HSE06 (relaxed in HSE06) run on interstitial H in amorphous In-Ga-Zn oxide (In:Ga:Zn = 2:3:1), 174-atom sample no. 6, Fermi level at the conduction band minimum, against ½H2 (remark: a learned potential made the glass; the activation energy is too high, to judge by measurements) finished: formation plus migration energy for long-range diffusion, from the lowest-energy site, charge state +1 = 0.49 eV
DD-PBE0 run on O-vacancy defect in a-In-Ga-Zn-O of metal composition In:Ga:Zn = 1:1:2 (atomic), 162-atom cell, configuration 6, Fermi energy at the conduction band edge, ½O₂ reference (remark: a learned potential made the glass; not checked against measurements) finished: formation plus migration energy for long-range diffusion, from the lowest-energy site, charge state +2 = 4.66 eV
HSE06 run on a-In-Ga-Zn-O (In:Ga:Zn = 1:4:1) containing an H_i defect, 174-atom cell, configuration 4, Fermi energy at the conduction band edge, ½H₂ reference (remark: a learned potential made the glass; the activation energy is too high, to judge by measurements) finished: formation plus migration energy for long-range diffusion, from the lowest-energy site, charge state +1 = 0.66 eV
HISS run on an O vacancy in amorphous InGaZnO4 (cooled at 3 K/ps), mean over samples, Fermi level at the conduction band minimum, against ½O2 (remark: a learned potential made the glass; not checked against measurements) finished: formation plus migration energy for long-range diffusion, from the lowest-energy site, charge state +2 = 4.87 eV
HSE06 (relaxed in HSE06) run on a-Ga₂O₃ with interstitial H, 180-atom cell, configuration 1, Fermi energy at the conduction band edge, ½H₂ reference (remark: a learned potential made the glass; the activation energy is too high, to judge by measurements) finished: formation plus migration energy for long-range diffusion, from the lowest-energy site, charge state +1 = 1.29 eV
r²SCAN run on oxygen vacancy in amorphous mixed In–Zn oxide, metal ratio In:Zn = 1:1, 162-atom cell, configuration 5, Fermi energy at the conduction band edge, ½O₂ reference (remark: a learned potential made the glass; not checked against measurements; corrected for the glass's own relaxation) finished: formation plus migration energy for long-range diffusion, from the lowest-energy site, charge state +2 = 2.69 eV
HISS run on H interstitial in an amorphous Ga-Zn mixed oxide (Ga:Zn = 1:5 by moles of metal), 150-atom cell, configuration 7, Fermi energy at the conduction band edge, ½H₂ reference (remark: a learned potential made the glass; the activation energy is too high, to judge by measurements) finished: formation plus migration energy for long-range diffusion, from the lowest-energy site, charge state +1 = 0.81 eV
HSE06 run on an O vacancy in amorphous In-Zn oxide (In:Zn = 1:3), 153-atom sample no. 5, Fermi level at the conduction band minimum, against ½O2 (remark: a learned potential made the glass; not checked against measurements) finished: formation plus migration energy for long-range diffusion, from the lowest-energy site, charge state +2 = 3.29 eV
HISS run on a-In-Ga-Zn-O (In:Ga:Zn = 2:1:3) containing an H_i defect, 162-atom cell, configuration 2, Fermi energy at the conduction band edge, ½H₂ reference (remark: a learned potential made the glass; the activation energy is too high, to judge by measurements) finished: formation plus migration energy for long-range diffusion, from the lowest-energy site, charge state +1 = 0.29 eV
HISS run on H interstitial in an amorphous In-Ga mixed oxide (In:Ga = 1:2 by moles of metal), 180-atom cell, configuration 1, Fermi energy at the conduction band edge, ½H₂ reference (remark: a learned potential made the glass; the activation energy is too high, to judge by measurements) finished: formation plus migration energy for long-range diffusion, from the lowest-energy site, charge state +1 = 1.07 eV
r²SCAN run on a-In-Ga-Zn-O (In:Ga:Zn = 2:1:1) containing an H_i defect, 171-atom cell, configuration 1, Fermi energy at the conduction band edge, ½H₂ reference (remark: a learned potential made the glass; the activation energy is too high, to judge by measurements) finished: formation plus migration energy for long-range diffusion, from the lowest-energy site, charge state +1 = -0.07 eV
DD-PBE0 run on interstitial H in amorphous In-Ga-Zn oxide (In:Ga:Zn = 2:2:1), 168-atom sample no. 6, Fermi level at the conduction band minimum, against ½H2 (remark: a learned potential made the glass; the activation energy is too high, to judge by measurements; corrected for the glass's own relaxation) finished: formation plus migration energy for long-range diffusion, from the lowest-energy site, charge state +1 = 0.56 eV
r²SCAN run on O-vacancy defect in a-In-Ga-Zn-O of metal composition In:Ga:Zn = 10:1:1 (atomic), averaged over samples, Fermi level at EC, chemical potential from ½O₂ (remark: a learned potential made the glass; not checked against measurements) finished: formation plus migration energy for long-range diffusion, from the lowest-energy site, charge state +2 = 2.30 eV
r²SCAN run on interstitial H in amorphous In-Ga oxide (In:Ga = 1:5), mean over samples, Fermi level at the conduction band minimum, against ½H2 (remark: a learned potential made the glass; the activation energy is too high, to judge by measurements) finished: formation plus migration energy for long-range diffusion, from the lowest-energy site, charge state +1 = 0.62 eV
HISS run on oxygen vacancy in amorphous mixed Ga–Zn oxide, metal ratio Ga:Zn = 1:1, 162-atom cell, configuration 1, Fermi energy at the conduction band edge, ½O₂ reference (remark: a learned potential made the glass; not checked against measurements; the highest saddle's energy is only estimated) finished: formation plus migration energy for long-range diffusion, from the lowest-energy site, charge state +2 = 5.79 eV
HSE06 (relaxed in HSE06) run on H interstitial in an amorphous In-Ga mixed oxide (In:Ga = 1:1 by moles of metal), 180-atom cell, configuration 2, Fermi energy at the conduction band edge, ½H₂ reference (remark: a learned potential made the glass; the activation energy is too high, to judge by measurements; the highest saddle's energy is only estimated) finished: formation plus migration energy for long-range diffusion, from the lowest-energy site, charge state +1 = 0.31 eV